DFT results

Task: estimate the rigid-ion Morse (force field) result for titanium orthosilicate (Pmmm, orthorhombic) ((001) in-plane biaxial strain of -1%).
Answer: energy relative to the unstrained cell 3.474 meV/atom and mean in-plane stress, positive in tension -6.030 GPa